r2SCAN meta-GGA run on MgGaPO (No. 29) finished: static dielectric constant = 10.6